CuAl2 (I4/mcm), substrate-free layer, 1.12 nm thick, parallel to the (101) plane, conduction along [1-1-1] at 300 K, partitioned by atomic-sphere projection weights, slab of 18 atomic layers cleaved to leave Al 0.34 Å above the underlying Cu plane on each face, ordered array of 4.3 H adatoms per nm² on the upper face by r²SCAN => proportion of the total ballistic conductance G_bal in atomic plane 12 from the top (a plane of aluminum) 3.9 %, proportion of the total ballistic conductance G_bal in atomic plane 13 from the top (a plane of aluminum) 3.2 %, proportion of the total ballistic conductance G_bal in atomic plane 14 from the top (a plane of copper) 9.5 %, proportion of the total ballistic conductance G_bal in atomic plane 15 from the top (a plane of aluminum) 3.5 %, proportion of the total ballistic conductance G_bal in atomic plane 16 from the top (a plane of aluminum) 4.1 %, proportion of the total ballistic conductance G_bal in atomic plane 17 from the top (a plane of copper) 8.9 %
CoSi (P213), free-standing 0.66 nm thick (100) film, 12 atomic layers, both faces Co/Si-terminated and cut 0.87 Å above the next Co/Si layer, with 5.2 Cl atoms/nm² adsorbed in an ordered layer on the top face, 300 K, current along the more conductive in-plane <100> axis, by projection on atomic spheres by r²SCAN (remark: a lower magnetic state may have been missed; magnetic here, unlike the bulk, perhaps spuriously; functionals differ widely on its moments; very sensitive to the Fermi level) => proportion of the total ballistic conductance G_bal in atomic plane 12 from the top (a plane of cobalt) 16.7 %
ScAl (Pm-3m), substrate-free layer, 1.07 nm thick, parallel to the (111) plane, conduction along [10-1] at 300 K, decomposed by atomic-sphere projection, 11 layers of atoms, each face ending in aluminum by r²SCAN => proportion of the total ballistic conductance G_bal in atomic plane 1 from the top (a plane of aluminum) 4.0 %, proportion of the total ballistic conductance G_bal in atomic plane 2 from the top (a plane of scandium) 19.1 %, proportion of the total ballistic conductance G_bal in atomic plane 3 from the top (a plane of aluminum) 1.5 %, proportion of the total ballistic conductance G_bal in atomic plane 4 from the top (a plane of scandium) 15.4 %, proportion of the total ballistic conductance G_bal in atomic plane 5 from the top (a plane of aluminum) 2.0 %, proportion of the total ballistic conductance G_bal in atomic plane 6 from the top (a plane of scandium) 16.3 %
WC (P-6m2), free-standing 1.28 nm thick (0001) film, 9 atomic layers, both faces W-terminated, with 6.8 N atoms/nm² adsorbed in an ordered layer on the top face, 300 K, current along [11-20], by projection on atomic spheres by r²SCAN => proportion of the total ballistic conductance G_bal in atomic plane 6 from the top (a plane of carbon) 1.2 %, proportion of the total ballistic conductance G_bal in atomic plane 7 from the top (a plane of tungsten) 10.1 %, proportion of the total ballistic conductance G_bal in atomic plane 8 from the top (a plane of carbon) 2.7 %, proportion of the total ballistic conductance G_bal in atomic plane 9 from the top (a plane of tungsten) 25.9 %
Nb (Im-3m), substrate-free layer, 1.17 nm thick, parallel to the (110) plane, 5 layers of atoms, upper face decorated with ordered nitrogen adatoms (6.4 nm⁻²), J ∥ [1-1-1], T = 300 K, decomposed by projected weight in spheres around the atoms by r²SCAN (remark: magnetic here, unlike the bulk, perhaps spuriously; functionals differ widely on its moments) => ballistic conductance projected onto the N adsorbate, normalized to the total 0.8 %, fraction of the ballistic conductance carried by layer 1 from the top 14.8 %, fraction of the ballistic conductance carried by layer 2 from the top 17.0 %, fraction of the ballistic conductance carried by layer 3 from the top 21.1 %, fraction of the ballistic conductance carried by layer 4 from the top 20.8 %, fraction of the ballistic conductance carried by layer 5 from the top 25.5 %
Al2Sc (Fd-3m), substrate-free layer, 1.96 nm thick, parallel to the (111) plane, atomic layers: 17, termination: Al on Sc (both surfaces), as-cut outer layer spacing: 1.64 Å, temperature: 300 K, current direction: [10-1], projection: atomic spheres by r²SCAN => proportion of the total ballistic conductance G_bal in atomic plane 1 from the top (a plane of aluminum) 3.7 %, proportion of the total ballistic conductance G_bal in atomic plane 2 from the top (a plane of scandium) 10.4 %, proportion of the total ballistic conductance G_bal in atomic plane 3 from the top (a plane of aluminum) 0.7 %, proportion of the total ballistic conductance G_bal in atomic plane 4 from the top (a plane of scandium) 11.1 %, proportion of the total ballistic conductance G_bal in atomic plane 5 from the top (a plane of aluminum) 2.5 %, proportion of the total ballistic conductance G_bal in atomic plane 6 from the top (a plane of scandium) 9.4 %
Os2Al3 (I4/mmm), free-standing [110] nanowire (d = 0.99 nm), 25-atom Al15Os10 repeat unit, axial transport at 300 K, atomic-sphere projection by r²SCAN (remark: partly reconstructed from the ideal cut; magnetic here, unlike the bulk, perhaps spuriously; functionals differ widely on its moments; another spin state competes) => G_undercoordinated/G_total (ballistic) 91.0 %
Ni2Al3 (P-3m1), free-standing 0.76 nm thick (10-10) film, 7 atomic layers, both faces Al-terminated, 300 K, current along [1-210], by projection on atomic spheres by r²SCAN => proportion of the total ballistic conductance G_bal in atomic plane 1 from the top (a plane of aluminum) 3.6 %, ballistic conductance projected onto layer 2 from the top (Al + Ni), normalized to the total 20.2 %, ballistic conductance projected onto layer 3 from the top (Al + Ni), normalized to the total 25.4 %, proportion of the total ballistic conductance G_bal in atomic plane 4 from the top (a plane of aluminum) 1.4 %
TaN (Fm-3m), free-standing 0.64 nm thick (111) film, 5 atomic layers, both faces Ta-terminated, 300 K, current along [10-1], by projection on atomic spheres by r²SCAN => proportion of the total ballistic conductance G_bal in atomic plane 1 from the top (a plane of tantalum) 26.7 %, proportion of the total ballistic conductance G_bal in atomic plane 2 from the top (a plane of nitrogen) 7.6 %, proportion of the total ballistic conductance G_bal in atomic plane 3 from the top (a plane of tantalum) 31.3 %
Ti (P63/mmc), free-standing 0.79 nm diameter [0001] nanowire, 13 atoms per repeat, 300 K, current along the wire, by projection on atomic spheres by r²SCAN (remark: partly reconstructed from the ideal cut; a lower magnetic state may have been missed; magnetic here, unlike the bulk, perhaps spuriously) => G_undercoordinated/G_total (ballistic) 93.0 %
Ru2Al3 (I4/mmm), substrate-free layer, 2.86 nm thick, parallel to the (001) plane, atomic layers: 20, termination: Al on Ru (both surfaces), as-cut outer layer spacing: 1.26 Å, temperature: 300 K, current direction: [010], projection: atomic spheres by r²SCAN => proportion of the total ballistic conductance G_bal in atomic plane 7 from the top (a plane of ruthenium) 11.8 %, proportion of the total ballistic conductance G_bal in atomic plane 8 from the top (a plane of aluminum) 0.6 %, proportion of the total ballistic conductance G_bal in atomic plane 9 from the top (a plane of ruthenium) 12.4 %, proportion of the total ballistic conductance G_bal in atomic plane 10 from the top (a plane of aluminum) 1.3 %
Co (Fm-3m), free-standing 1.27 nm diameter [110] nanowire, 30 atoms per repeat, 300 K, current along the wire, by projection on atomic spheres by GGA-PBEsol => G_undercoordinated/G_total (ballistic) 56.0 %